scalar-relativistic r2SCAN run on isolated neutral Ar–Sb atom pair, interaction energy as a fraction of the bare internuclear repulsion, lowest state identified (remark: not checked against measurements) finished: screening function at an interatomic distance of 2 Å = 0.000699, screening function at an interatomic distance of 2.2 Å = 0.000465, screening function at an interatomic distance of 2.4 Å = 0.000362, screening function at an interatomic distance of 2.6 Å = 0.000224, screening function at an interatomic distance of 2.8 Å = 0.000134, screening function at an interatomic distance of 3 Å = 7.78e-05
scalar-relativistic r2SCAN run on an isolated pair of neutral Ar and Xe atoms, lowest electronic state found, the interaction energy over the bare nuclei's repulsion (remark: this method missed its lab check on noble gases' repulsion below 80 eV) finished: screening function at an interatomic distance of 0.6 Å = 0.0432, screening function at an interatomic distance of 0.7 Å = 0.0306, screening function at an interatomic distance of 0.8 Å = 0.0228, screening function at an interatomic distance of 0.9 Å = 0.0174, screening function at an interatomic distance of 1 Å = 0.0135, screening function at an interatomic distance of 1.1 Å = 0.0105
scalar-relativistic r2SCAN run on isolated neutral N–Sn atom pair, interaction energy as a fraction of the bare internuclear repulsion, lowest state identified (remark: not checked against measurements) finished: screening function at an interatomic distance of 0.15 Å = 0.340, screening function at an interatomic distance of 0.2 Å = 0.264, screening function at an interatomic distance of 0.25 Å = 0.205, screening function at an interatomic distance of 0.3 Å = 0.161, screening function at an interatomic distance of 0.35 Å = 0.130, screening function at an interatomic distance of 0.4 Å = 0.107
scalar-relativistic r2SCAN run on isolated neutral Li–Pd atom pair, interaction energy as a fraction of the bare internuclear repulsion, lowest state identified (remark: not checked against measurements) finished: screening function at an interatomic distance of 0.1 Å = 0.468, screening function at an interatomic distance of 0.125 Å = 0.403, screening function at an interatomic distance of 0.15 Å = 0.351, screening function at an interatomic distance of 0.2 Å = 0.275, screening function at an interatomic distance of 0.25 Å = 0.223, screening function at an interatomic distance of 0.3 Å = 0.180
scalar-relativistic r2SCAN run on isolated neutral Ar–Kr atom pair, interaction energy as a fraction of the bare internuclear repulsion, lowest state identified (remark: this method missed its lab check on noble gases' repulsion below 80 eV) finished: screening function at an interatomic distance of 1.8 Å = 0.00220, screening function at an interatomic distance of 2 Å = 0.00133, screening function at an interatomic distance of 2.2 Å = 0.000775, screening function at an interatomic distance of 2.4 Å = 0.000436, screening function at an interatomic distance of 2.6 Å = 0.000236, screening function at an interatomic distance of 2.8 Å = 0.000122
scalar-relativistic r2SCAN run on isolated neutral Se–Rh atom pair, interaction energy as a fraction of the bare internuclear repulsion, lowest state identified (remark: not checked against measurements) finished: screening function at an interatomic distance of 0.3 Å = 0.129, screening function at an interatomic distance of 0.35 Å = 0.100, screening function at an interatomic distance of 0.4 Å = 0.0805, screening function at an interatomic distance of 0.45 Å = 0.0652, screening function at an interatomic distance of 0.5 Å = 0.0515, screening function at an interatomic distance of 0.6 Å = 0.0332
scalar-relativistic r2SCAN run on isolated neutral Cs–Bi atom pair, interaction energy as a fraction of the bare internuclear repulsion, lowest state identified (remark: not checked against measurements; lacks spin-orbit coupling, which matters here) finished: screening function at an interatomic distance of 1.2 Å = 0.00328, screening function at an interatomic distance of 1.3 Å = 0.00245, screening function at an interatomic distance of 1.4 Å = 0.00185, screening function at an interatomic distance of 1.5 Å = 0.00140, screening function at an interatomic distance of 1.6 Å = 0.00105, screening function at an interatomic distance of 1.8 Å = 0.000589
scalar-relativistic r2SCAN run on an isolated pair of neutral Ni and In atoms, lowest electronic state found, the interaction energy over the bare nuclei's repulsion (remark: not checked against measurements) finished: screening function at an interatomic distance of 1.3 Å = 0.00252, screening function at an interatomic distance of 1.4 Å = 0.00168, screening function at an interatomic distance of 1.5 Å = 0.00108, screening function at an interatomic distance of 1.6 Å = 0.000665, screening function at an interatomic distance of 1.8 Å = 0.000174, screening function at an interatomic distance of 2 Å = -5.42e-05
scalar-relativistic r2SCAN run on pair of neutral As atoms in vacuum, interaction energy as a fraction of the bare internuclear repulsion, lowest state identified (remark: not checked against measurements) finished: screening function at an interatomic distance of 0.6 Å = 0.0373, screening function at an interatomic distance of 0.7 Å = 0.0248, screening function at an interatomic distance of 0.8 Å = 0.0160, screening function at an interatomic distance of 0.9 Å = 0.0107, screening function at an interatomic distance of 1 Å = 0.00737, screening function at an interatomic distance of 1.1 Å = 0.00512
scalar-relativistic r2SCAN run on isolated neutral Mn–Xe atom pair, interaction energy as a fraction of the bare internuclear repulsion, lowest state identified (remark: not checked against measurements) finished: screening function at an interatomic distance of 3.5 Å = 1.79e-05, screening function at an interatomic distance of 3.75 Å = 9.32e-06
scalar-relativistic r2SCAN run on an isolated pair of neutral S and Pd atoms, lowest electronic state found, the interaction energy over the bare nuclei's repulsion (remark: not checked against measurements) finished: screening function at an interatomic distance of 1.2 Å = 0.00417, screening function at an interatomic distance of 1.3 Å = 0.00266, screening function at an interatomic distance of 1.4 Å = 0.00159, screening function at an interatomic distance of 1.5 Å = 0.000829, screening function at an interatomic distance of 1.6 Å = 0.000284, screening function at an interatomic distance of 1.8 Å = -0.000353
scalar-relativistic r2SCAN run on an isolated pair of neutral Cd and Tl atoms, lowest electronic state found, the interaction energy over the bare nuclei's repulsion (remark: not checked against measurements; lacks spin-orbit coupling, which matters here) finished: screening function at an interatomic distance of 2 Å = 0.000168, screening function at an interatomic distance of 2.2 Å = 6.81e-05, screening function at an interatomic distance of 2.4 Å = 1.84e-05, screening function at an interatomic distance of 2.6 Å = -5.7e-06, screening function at an interatomic distance of 2.8 Å = -1.61e-05
scalar-relativistic r2SCAN run on isolated neutral Cl–Mn atom pair, interaction energy as a fraction of the bare internuclear repulsion, lowest state identified (remark: not checked against measurements) finished: screening function at an interatomic distance of 0.5 Å = 0.0695, screening function at an interatomic distance of 0.6 Å = 0.0487, screening function at an interatomic distance of 0.7 Å = 0.0334, screening function at an interatomic distance of 0.8 Å = 0.0219, screening function at an interatomic distance of 0.9 Å = 0.0148, screening function at an interatomic distance of 1 Å = 0.0105
scalar-relativistic r2SCAN run on isolated neutral Y–Ag atom pair, interaction energy as a fraction of the bare internuclear repulsion, lowest state identified (remark: not checked against measurements) finished: screening function at an interatomic distance of 2.2 Å = -2.99e-05, screening function at an interatomic distance of 2.4 Å = -0.000119
scalar-relativistic r2SCAN run on isolated neutral Be–Cl atom pair, interaction energy as a fraction of the bare internuclear repulsion, lowest state identified (remark: not checked against measurements) finished: screening function at an interatomic distance of 0.7 Å = 0.0601, screening function at an interatomic distance of 0.8 Å = 0.0458, screening function at an interatomic distance of 0.9 Å = 0.0334, screening function at an interatomic distance of 1 Å = 0.0224, screening function at an interatomic distance of 1.1 Å = 0.0135, screening function at an interatomic distance of 1.2 Å = 0.00662
scalar-relativistic r2SCAN run on an isolated pair of neutral Mg and Pb atoms, lowest electronic state found, the interaction energy over the bare nuclei's repulsion (remark: not checked against measurements; lacks spin-orbit coupling, which matters here) finished: screening function at an interatomic distance of 1 Å = 0.00917, screening function at an interatomic distance of 1.1 Å = 0.00654, screening function at an interatomic distance of 1.2 Å = 0.00472, screening function at an interatomic distance of 1.3 Å = 0.00345, screening function at an interatomic distance of 1.4 Å = 0.00254, screening function at an interatomic distance of 1.5 Å = 0.00187
scalar-relativistic r2SCAN run on an isolated pair of neutral He and Mg atoms, lowest electronic state found, the interaction energy over the bare nuclei's repulsion (remark: not checked against measurements) finished: screening function at an interatomic distance of 1.2 Å = 0.0175, screening function at an interatomic distance of 1.3 Å = 0.0135, screening function at an interatomic distance of 1.4 Å = 0.0108, screening function at an interatomic distance of 1.5 Å = 0.00881, screening function at an interatomic distance of 1.6 Å = 0.00739, screening function at an interatomic distance of 1.8 Å = 0.00546
scalar-relativistic r2SCAN run on isolated neutral Fe–Ag atom pair, interaction energy as a fraction of the bare internuclear repulsion, lowest state identified (remark: not checked against measurements) finished: screening function at an interatomic distance of 2.2 Å = -0.000129
scalar-relativistic r2SCAN run on an isolated pair of neutral N and Si atoms, lowest electronic state found, the interaction energy over the bare nuclei's repulsion (remark: not checked against measurements) finished: screening function at an interatomic distance of 0.1 Å = 0.530, screening function at an interatomic distance of 0.125 Å = 0.466, screening function at an interatomic distance of 0.2 Å = 0.334, screening function at an interatomic distance of 0.25 Å = 0.273, screening function at an interatomic distance of 0.3 Å = 0.221, screening function at an interatomic distance of 0.35 Å = 0.178
scalar-relativistic r2SCAN run on isolated neutral Cu–Tc atom pair, interaction energy as a fraction of the bare internuclear repulsion, lowest state identified (remark: not checked against measurements; r2SCAN's free Tc atom has a configuration that isn't the lowest in CCSD(T)) finished: screening function at an interatomic distance of 1.5 Å = 0.000901, screening function at an interatomic distance of 1.6 Å = 0.000536, screening function at an interatomic distance of 1.8 Å = 9.17e-05, screening function at an interatomic distance of 2 Å = -0.000123, screening function at an interatomic distance of 2.2 Å = -0.000232
scalar-relativistic r2SCAN run on isolated neutral Cu–Rb atom pair, interaction energy as a fraction of the bare internuclear repulsion, lowest state identified (remark: not checked against measurements) finished: screening function at an interatomic distance of 1.2 Å = 0.00349, screening function at an interatomic distance of 1.3 Å = 0.00242, screening function at an interatomic distance of 1.4 Å = 0.00166, screening function at an interatomic distance of 1.5 Å = 0.00112, screening function at an interatomic distance of 1.6 Å = 0.000742, screening function at an interatomic distance of 1.8 Å = 0.000290
scalar-relativistic r2SCAN run on an isolated pair of neutral O and Kr atoms, lowest electronic state found, the interaction energy over the bare nuclei's repulsion (remark: not checked against measurements) finished: screening function at an interatomic distance of 0.45 Å = 0.0896, screening function at an interatomic distance of 0.5 Å = 0.0739, screening function at an interatomic distance of 0.6 Å = 0.0517, screening function at an interatomic distance of 0.7 Å = 0.0362, screening function at an interatomic distance of 0.8 Å = 0.0245, screening function at an interatomic distance of 0.9 Å = 0.0160
scalar-relativistic r2SCAN run on isolated neutral As–Au atom pair, interaction energy as a fraction of the bare internuclear repulsion, lowest state identified (remark: not checked against measurements) finished: screening function at an interatomic distance of 1.4 Å = 0.00114, screening function at an interatomic distance of 1.5 Å = 0.000717, screening function at an interatomic distance of 1.6 Å = 0.000423, screening function at an interatomic distance of 1.8 Å = 7.49e-05, screening function at an interatomic distance of 2 Å = -8.6e-05, screening function at an interatomic distance of 2.2 Å = -0.000150
scalar-relativistic r2SCAN run on isolated neutral Cr–I atom pair, interaction energy as a fraction of the bare internuclear repulsion, lowest state identified (remark: not checked against measurements) finished: screening function at an interatomic distance of 2.2 Å = -0.000253